Simulation summary

According to r2SCAN+rVV10, P4/mmm TiAl(101) on Fddd RuGa2(010) (remark: this method failed a lab check: work of separation) has a work of separation of 3.50 J/m². According to r2SCAN+rVV10 with HSE06 band edges, a β-ThCl₄(001)/cubic Si(100) stack has a valence offset (film less substrate) of -3.37 eV and a conduction offset (film less substrate) of 0.596 eV. At the r2SCAN+rVV10 level, t-ZrO₂(101) on GaSe(0001) (P6₃/mmc) shows a work of separation of 0.483 J/m², a shortest distance across of 3.08 Å and an interface dipole of 0.612 eV. At the r2SCAN+rVV10 level, cubic NiAl(110) on monoclinic GdNbO₄(010) shows a shortest distance across of 1.91 Å and an interface dipole of 1.25 eV.